When Mg4MnTe5 in I-4 is calculated with r²SCAN+rVV10, the average Bader volume of Mg is 7.6 Å^3, the average Bader volume of Mn is 17.4 Å^3 and the average Bader volume of Te is 56.3 Å^3.
We ran r²SCAN+U on Ac3Cu2RuO9 in C2/m and found that its average Bader volume of Cu is 8.2 Å^3, its average Bader volume of Ac is 20.3 Å^3, its average Bader volume of Ru is 9.4 Å^3 and its average Bader volume of O is 11.8 Å^3.
We ran r²SCAN on Y2AgSn in Amm2 and found that its average Bader volume of Y is 18.0 Å^3, its average Bader volume of Ag is 33.1 Å^3 and its average Bader volume of Sn is 37.3 Å^3.
When SrZn2SnGe in I4mm, No. 107 is calculated with r²SCAN, the average Bader volume of Sr is 20.0 Å^3, the average Bader volume of Zn is 18.2 Å^3, the average Bader volume of Sn is 30.2 Å^3 and the average Bader volume of Ge is 25.9 Å^3.
We ran r²SCAN on ScHfAg6 in Pmm2, No. 25 and found that its average Bader volume of Sc is 11.3 Å^3, its average Bader volume of Hf is 14.6 Å^3 and its average Bader volume of Ag is 19.7 Å^3.
When TlAgB2Br8 in R-3 is calculated with r²SCAN+rVV10, the average Bader volume of Tl is 31.1 Å^3, the average Bader volume of Ag is 20.4 Å^3, the average Bader volume of B is 4.5 Å^3 and the average Bader volume of Br is 32.0 Å^3.
When Mg2CrPt9 in P4/mmm, No. 123 is calculated with r²SCAN, the average Bader volume of Mg is 4.9 Å^3, the average Bader volume of Cr is 9.3 Å^3 and the average Bader volume of Pt is 17.9 Å^3.
We ran r²SCAN on La2RuGa2 in C2/m and found that its average Bader volume of La is 24.7 Å^3, its average Bader volume of Ru is 22.5 Å^3 and its average Bader volume of Ga is 22.2 Å^3.
When Ba2Pt4Zn3In in P-4m2, No. 115 is calculated with r²SCAN, the average Bader volume of Ba is 24.2 Å^3, the average Bader volume of Pt is 25.8 Å^3, the average Bader volume of Zn is 14.5 Å^3 and the average Bader volume of In is 19.3 Å^3.
When Sr2Ir2CuSi3 in Amm2, No. 38 is calculated with r²SCAN, the average Bader volume of Sr is 17.3 Å^3, the average Bader volume of Ir is 22.8 Å^3, the average Bader volume of Cu is 19.5 Å^3 and the average Bader volume of Si is 17.2 Å^3.
When Na2ZnSi2S6 in Cc is calculated with r²SCAN, the average Bader volume of Na is 10.4 Å^3, the average Bader volume of Zn is 13.0 Å^3, the average Bader volume of Si is 5.7 Å^3 and the average Bader volume of S is 33.4 Å^3.
When YNi4Au in F-43m, No. 216 is calculated with r²SCAN, the average Bader volume of Y is 13.0 Å^3, the average Bader volume of Ni is 12.5 Å^3 and the average Bader volume of Au is 20.1 Å^3.
When Zn2VIO7 in Pc, No. 7 is calculated with r²SCAN, the average Bader volume of Zn is 9.4 Å^3, the average Bader volume of V is 7.4 Å^3, the average Bader volume of I is 16.0 Å^3 and the average Bader volume of O is 14.3 Å^3.
We ran r²SCAN+rVV10 on BaInCl3 in P21/m, No. 11 and found that its average Bader volume of Ba is 25.8 Å^3, its average Bader volume of In is 32.7 Å^3 and its average Bader volume of Cl is 31.8 Å^3.
We ran r²SCAN on TiV2W in F-43m, No. 216 and found that its average Bader volume of Ti is 10.5 Å^3, its average Bader volume of V is 12.6 Å^3 and its average Bader volume of W is 24.2 Å^3.
When AgPd6Se8 in R-3, No. 148 is calculated with r²SCAN, the average Bader volume of Ag is 21.6 Å^3, the average Bader volume of Pd is 16.3 Å^3 and the average Bader volume of Se is 24.3 Å^3.